First-principles data

When V2WCr [F-43m] is calculated with r2SCAN, intrinsic part, bands filled at 300 K, the r2SCAN spin Hall conductivity with spin polarization parallel to the spin current is 0 ħ/e S/cm and the intrinsic spin Hall conductivity calculated with r²SCAN is -169 ħ/e S/cm.
When Nb5Si3 [I4/mcm] is calculated with r2SCAN, intrinsic part, bands filled at 300 K (remark: two meshes differ by 31), the r2SCAN spin Hall conductivity with spin polarization parallel to the spin current is 15 ħ/e S/cm.
When monoclinic NiPdGe2 [P21/m] is calculated with r2SCAN, intrinsic part, bands filled at 300 K, the r2SCAN spin Hall conductivity with spin polarization parallel to the spin current is 54 ħ/e S/cm and the intrinsic spin Hall conductivity calculated with r²SCAN is 96 ħ/e S/cm.
When rhombohedral Na2Zn3Al [R-3m] is calculated with r2SCAN, intrinsic part, bands filled at 300 K (remark: two meshes differ by 21), the r2SCAN spin Hall conductivity with spin polarization parallel to the spin current is 19 ħ/e S/cm.
We ran r2SCAN, intrinsic part, bands filled at 300 K on orthorhombic Tl2Pd3Se4 [Fmmm] and found that its r2SCAN spin Hall conductivity with spin polarization parallel to the spin current is 1 ħ/e S/cm and its intrinsic spin Hall conductivity calculated with r²SCAN is -6 ħ/e S/cm.
When orthorhombic TiNbO4 [Cmmm] is calculated with r2SCAN, intrinsic part, bands filled at 300 K (remark: without its moments), the r2SCAN spin Hall conductivity with spin polarization parallel to the spin current is 42 ħ/e S/cm and the intrinsic spin Hall conductivity calculated with r²SCAN is -26 ħ/e S/cm.
We ran r2SCAN, intrinsic part, bands filled at 300 K on orthorhombic HfZnAl [Imma] (remark: without its moments) and found that its r2SCAN spin Hall conductivity with spin polarization parallel to the spin current is 69 ħ/e S/cm and its intrinsic spin Hall conductivity calculated with r²SCAN is 13 ħ/e S/cm.
When SrGe2 [P-3m1] is calculated with r2SCAN, intrinsic part, bands filled at 300 K, the r2SCAN spin Hall conductivity with spin polarization parallel to the spin current is 13 ħ/e S/cm and the intrinsic spin Hall conductivity calculated with r²SCAN is 35 ħ/e S/cm.
When tetragonal NbPd6In [P4/mmm] is calculated with r2SCAN, intrinsic part, bands filled at 300 K (remark: two meshes differ by 17), the r2SCAN spin Hall conductivity with spin polarization parallel to the spin current is 2 ħ/e S/cm.
When triclinic SbTeSe3 [P-1] is calculated with r2SCAN, intrinsic part, bands filled at 300 K, the r2SCAN spin Hall conductivity with spin polarization parallel to the spin current is 4 ħ/e S/cm and the intrinsic spin Hall conductivity calculated with r²SCAN is 1 ħ/e S/cm.
We ran r2SCAN, intrinsic part, bands filled at 300 K on hexagonal HfBiH [P-6m2] and found that its r2SCAN spin Hall conductivity with spin polarization parallel to the spin current is 17 ħ/e S/cm and its intrinsic spin Hall conductivity calculated with r²SCAN is -35 ħ/e S/cm.
When tetragonal Th3Ge2 [P4/mbm] is calculated with r2SCAN, intrinsic part, bands filled at 300 K, the r2SCAN spin Hall conductivity with spin polarization parallel to the spin current is 209 ħ/e S/cm and the intrinsic spin Hall conductivity calculated with r²SCAN is -330 ħ/e S/cm.
When orthorhombic Hf4C3O [Cmmm] is calculated with r2SCAN, intrinsic part, bands filled at 300 K, the r2SCAN spin Hall conductivity with spin polarization parallel to the spin current is 126 ħ/e S/cm and the intrinsic spin Hall conductivity calculated with r²SCAN is -153 ħ/e S/cm.
When hexagonal Hf5Sn3B [P63/mcm] is calculated with r2SCAN, intrinsic part, bands filled at 300 K, the r2SCAN spin Hall conductivity with spin polarization parallel to the spin current is 285 ħ/e S/cm and the intrinsic spin Hall conductivity calculated with r²SCAN is -412 ħ/e S/cm.
When Hf3Si2 [P4/mbm] is calculated with r2SCAN, intrinsic part, bands filled at 300 K, the r2SCAN spin Hall conductivity with spin polarization parallel to the spin current is 10 ħ/e S/cm and the intrinsic spin Hall conductivity calculated with r²SCAN is -300 ħ/e S/cm.
We ran r2SCAN, intrinsic part, bands filled at 300 K on Hf2ZrO [Cc] and found that its r2SCAN spin Hall conductivity with spin polarization parallel to the spin current is 135 ħ/e S/cm and its intrinsic spin Hall conductivity calculated with r²SCAN is -232 ħ/e S/cm.
We ran r2SCAN, intrinsic part, bands filled at 300 K on hexagonal La5Pb3As [P63/mcm] and found that its r2SCAN spin Hall conductivity with spin polarization parallel to the spin current is 119 ħ/e S/cm and its intrinsic spin Hall conductivity calculated with r²SCAN is -161 ħ/e S/cm.
We ran r2SCAN, intrinsic part, bands filled at 300 K on monoclinic Ba2Rh2Sn [C2/c] and found that its r2SCAN spin Hall conductivity with spin polarization parallel to the spin current is 148 ħ/e S/cm and its intrinsic spin Hall conductivity calculated with r²SCAN is 172 ħ/e S/cm.
We ran r2SCAN, intrinsic part, bands filled at 300 K on In4GeSb2Te [I-42m] and found that its r2SCAN spin Hall conductivity with spin polarization parallel to the spin current is 3 ħ/e S/cm and its intrinsic spin Hall conductivity calculated with r²SCAN is 5 ħ/e S/cm.
When hexagonal Nb3AlC2 [P63/mmc] is calculated with r2SCAN, intrinsic part, bands filled at 300 K, the r2SCAN spin Hall conductivity with spin polarization parallel to the spin current is 104 ħ/e S/cm and the intrinsic spin Hall conductivity calculated with r²SCAN is -261 ħ/e S/cm.
When orthorhombic Ba2Bi3 [Immm] is calculated with r2SCAN, intrinsic part, bands filled at 300 K, the r2SCAN spin Hall conductivity with spin polarization parallel to the spin current is 233 ħ/e S/cm and the intrinsic spin Hall conductivity calculated with r²SCAN is 66 ħ/e S/cm.
We ran r2SCAN, intrinsic part, bands filled at 300 K on hexagonal titanium arsenide [P63/mmc] and found that its r2SCAN spin Hall conductivity with spin polarization parallel to the spin current is 19 ħ/e S/cm and its intrinsic spin Hall conductivity calculated with r²SCAN is -235 ħ/e S/cm.
When CaSb2 [C2/m] is calculated with r2SCAN, intrinsic part, bands filled at 300 K, the r2SCAN spin Hall conductivity with spin polarization parallel to the spin current is 113 ħ/e S/cm and the intrinsic spin Hall conductivity calculated with r²SCAN is 23 ħ/e S/cm.
When hexagonal Bi3OSe3 [P63/m] is calculated with r2SCAN, intrinsic part, bands filled at 300 K, the r2SCAN spin Hall conductivity with spin polarization parallel to the spin current is 238 ħ/e S/cm and the intrinsic spin Hall conductivity calculated with r²SCAN is 198 ħ/e S/cm.